Simulation summary

| Crystal | Theory | Relative energy (starting structure = 0) [eV] |
|---|---|---|
| Si: the Si(001) surface with 1 N and 3 O added, structure 052b8c | PBEsol | -3.25 |